{"formula": "Sr2BiAlO6", "sg": "R-3", "xc": "rev-vdW-DF2", "ρ [g cm⁻³]": 6.61, "signed distance to the hull of all other phases (positive above) [meV atom⁻¹]": 17}
{"formula": "Zr6CO2", "sg": "P-31m", "xc": "r2SCAN meta-GGA", "ρ [g cm⁻³]": 6.71, "signed distance to the hull of all other phases (positive above) [meV atom⁻¹]": 71, "cohesive energy (E_coh) [eV atom⁻¹]": 6.79, "N(EF) [per eV per atom]": 0.82}
{"formula": "Pd2PtIn", "sg": "I4/mmm", "xc": "r2SCAN meta-GGA", "ρ [g cm⁻³]": 13.52, "cohesive energy (E_coh) [eV atom⁻¹]": 4.54, "N(EF) [per eV per atom]": 0.293}
{"formula": "TlCsI2", "sg": "P4/mmm", "xc": "r2SCAN+rVV10", "ρ [g cm⁻³]": 5.93, "signed distance to the hull of all other phases (positive above) [meV atom⁻¹]": 20, "cohesive energy (E_coh) [eV atom⁻¹]": 2.75}
{"formula": "SrBa2Br4Cl2", "sg": "Pm", "xc": "r2SCAN meta-GGA", "ρ [g cm⁻³]": 4.45, "signed distance to the hull of all other phases (positive above) [meV atom⁻¹]": 15, "cohesive energy (E_coh) [eV atom⁻¹]": 4.18}
{"formula": "Pt2YbSr2", "sg": "P-3m1", "xc": "GGA-PBE", "ρ [g cm⁻³]": 8.66, "signed distance to the hull of all other phases (positive above) [meV atom⁻¹]": 66, "cohesive energy (E_coh) [eV atom⁻¹]": 3.96, "N(EF) [per eV per atom]": 0.65}
{"formula": "Cs2CN2HCl", "sg": "Pnma", "xc": "r2SCAN meta-GGA", "ρ [g cm⁻³]": 3.39, "signed distance to the hull of all other phases (positive above) [meV atom⁻¹]": 35, "cohesive energy (E_coh) [eV atom⁻¹]": 4.05}
{"formula": "BiCa2NaH2", "sg": "Cmcm", "xc": "r2SCAN meta-GGA", "ρ [g cm⁻³]": 3.92, "signed distance to the hull of all other phases (positive above) [meV atom⁻¹]": 57, "cohesive energy (E_coh) [eV atom⁻¹]": 2.74}
{"formula": "CaSrSi2N4", "sg": "I-4", "xc": "r2SCAN meta-GGA", "ρ [g cm⁻³]": 3.96, "cohesive energy (E_coh) [eV atom⁻¹]": 5.41}
{"formula": "CsCl-type LaAg", "sg": "Pm-3m", "xc": "r2SCAN meta-GGA", "ρ [g cm⁻³]": 7.37, "signed distance to the hull of all other phases (positive above) [meV atom⁻¹]": 8, "cohesive energy (E_coh) [eV atom⁻¹]": 3.66, "N(EF) [per eV per atom]": 0.75}
{"formula": "SnHgMg", "sg": "P4mm", "xc": "r2SCAN meta-GGA", "ρ [g cm⁻³]": 8.27, "signed distance to the hull of all other phases (positive above) [meV atom⁻¹]": 100, "cohesive energy (E_coh) [eV atom⁻¹]": 1.86, "N(EF) [per eV per atom]": 0.37}
{"formula": "RaNiO2", "sg": "Cmcm", "xc": "r2SCAN+rVV10", "ρ [g cm⁻³]": 8.01, "signed distance to the hull of all other phases (positive above) [meV atom⁻¹]": -99, "cohesive energy (E_coh) [eV atom⁻¹]": 5.09}
{"formula": "Mg2NaRbF6", "sg": "I4mm", "xc": "GGA-PBEsol", "ρ [g cm⁻³]": 3.52}
{"formula": "Zr3RbC2O2", "sg": "P6_3/mmc", "xc": "GGA-PBEsol", "ρ [g cm⁻³]": 6.18, "N(EF) [per eV per atom]": 0.12}
{"formula": "LiN", "sg": "Immm", "xc": "r2SCAN+rVV10", "ρ [g cm⁻³]": 1.96, "signed distance to the hull of all other phases (positive above) [meV atom⁻¹]": 47, "cohesive energy (E_coh) [eV atom⁻¹]": 3.59, "N(EF) [per eV per atom]": 0.28}
{"formula": "Cu2LaNaSb2", "sg": "P-3m1", "xc": "r2SCAN meta-GGA", "ρ [g cm⁻³]": 6.11, "cohesive energy (E_coh) [eV atom⁻¹]": 3.64, "N(EF) [per eV per atom]": 0.111}
{"formula": "beta-MgH2", "sg": "Pa-3", "xc": "r2SCAN meta-GGA", "ρ [g cm⁻³]": 1.59, "signed distance to the hull of all other phases (positive above) [meV atom⁻¹]": 37, "cohesive energy (E_coh) [eV atom⁻¹]": 2.36, "measured": "MgH2 (P42/mnm): cohesive energy 658.3 kJ/mol (enthalpy of atomisation at 298 K); MgH2 (tetragonal, P42/mnm): density 1.45 g/cm³ (298 K)"}
{"formula": "Sr2BiVO6", "sg": "Cmc21", "xc": "r2SCAN meta-GGA", "ρ [g cm⁻³]": 5.33, "signed distance to the hull of all other phases (positive above) [meV atom⁻¹]": -1, "cohesive energy (E_coh) [eV atom⁻¹]": 5.44}
{"formula": "CuMnLiGe2", "sg": "P4/nmm", "xc": "r2SCAN meta-GGA", "ρ [g cm⁻³]": 5.36, "signed distance to the hull of all other phases (positive above) [meV atom⁻¹]": 101, "cohesive energy (E_coh) [eV atom⁻¹]": 3.40, "N(EF) [per eV per atom]": 0.31}
{"formula": "PtCsP", "sg": "P-6m2", "xc": "r2SCAN meta-GGA", "ρ [g cm⁻³]": 7.25, "signed distance to the hull of all other phases (positive above) [meV atom⁻¹]": 165, "cohesive energy (E_coh) [eV atom⁻¹]": 3.82, "N(EF) [per eV per atom]": 0.70}
{"formula": "Mg2OsC6N6", "sg": "P-31m", "xc": "r2SCAN+rVV10", "ρ [g cm⁻³]": 3.18, "signed distance to the hull of all other phases (positive above) [meV atom⁻¹]": 155, "cohesive energy (E_coh) [eV atom⁻¹]": 6.09}
{"formula": "HgTl3Bi", "sg": "R3m", "xc": "r2SCAN+rVV10", "ρ [g cm⁻³]": 11.71, "signed distance to the hull of all other phases (positive above) [meV atom⁻¹]": 38, "cohesive energy (E_coh) [eV atom⁻¹]": 2.07, "N(EF) [per eV per atom]": 0.39}
{"formula": "Ga2CaSbH2", "sg": "P1", "xc": "r2SCAN meta-GGA", "ρ [g cm⁻³]": 4.34, "signed distance to the hull of all other phases (positive above) [meV atom⁻¹]": 48, "cohesive energy (E_coh) [eV atom⁻¹]": 2.88}
{"formula": "GeF3", "sg": "P-1", "xc": "r2SCAN meta-GGA", "ρ [g cm⁻³]": 4.01, "signed distance to the hull of all other phases (positive above) [meV atom⁻¹]": -10, "cohesive energy (E_coh) [eV atom⁻¹]": 4.07}